Q: What does rev-vdW-DF2 give for the reaction SiI3CH3* → SiI2CH3* + I* on Si-terminated hexagonal MoSi2(10-11) (remark: the surface itself rearranges)?
A: The length of the breaking Si-I bond in the transition state is 2.72 Å, the magnitude of the TS imaginary frequency with the slab atoms held fixed is 18 1/cm, the Q_ads^TS (Bader, net) is -0.18 e and the ZPVE correction to the forward barrier height is -0.02 eV.

Q: What does rev-vdW-DF2 give for SiHI3_ads → SiHI2_ads + I_ads on silicon-terminated CoSi2(111)?
A: The length of the breaking Si-I bond in the transition state is 2.79 Å, the magnitude of the TS imaginary frequency with the slab atoms held fixed is 57 1/cm, the Q_ads^TS (Bader, net) is -0.10 e and the ZPVE correction to the forward barrier height is -0.03 eV.

Task: estimate the rev-vdW-DF2 result for SiClI3(a) → SiClI2(a) + I(a) on the Si-terminated (111) face of TiSi2, Strukturbericht C54.
Answer: length of the breaking Si-I bond in the transition state 2.63 Å, magnitude of the TS imaginary frequency with the slab atoms held fixed 22 1/cm, Q_ads^TS (Bader, net) -0.26 e and ZPVE correction to the forward barrier height -0.02 eV

Task: estimate the rev-vdW-DF2 result for SiCl2I_ads → SiCl2_ads + I_ads on silicon-terminated NbSi2(10-12).
Answer: length of the breaking Si-I bond in the transition state 3.32 Å, magnitude of the TS imaginary frequency with the slab atoms held fixed 47 1/cm, Q_ads^TS (Bader, net) -0.53 e and ZPVE correction to the forward barrier height -0.01 eV

Q: What does rev-vdW-DF2 give for SiI3CH3* dissociation to SiI2CH3* + I* at the (111) surface of copper?
A: The length of the breaking Si-I bond in the transition state is 2.72 Å, the magnitude of the TS imaginary frequency with the slab atoms held fixed is 52 1/cm, the Q_ads^TS (Bader, net) is -0.14 e and the ZPVE correction to the forward barrier height is -0.03 eV.

Q: What does rev-vdW-DF2 give for the surface reaction SiHI* → SiH* + I* on the Si-terminated IrSi(011) surface (axes b < a < c)?
A: The length of the breaking Si-I bond in the transition state is 3.32 Å, the magnitude of the TS imaginary frequency with the slab atoms held fixed is 159 1/cm, the Q_ads^TS (Bader, net) is 0.53 e and the ZPVE correction to the forward barrier height is -0.03 eV.